Simulation summary

With WC, we obtain for Mg3Ga [Pm-3m, No. 221] a near-Fermi-level density of states (DOS, window half-width ≈ 0.2 eV) of 0.388 states/eV per atom and an average Fermi velocity of 10.29 10⁵ m/s. With HSE06+D3(BJ), we obtain for InGa5Te3Se3 [Cm, No. 8] (-2% strain applied along the [010] axis) a calculated E_gap of 1.7 eV.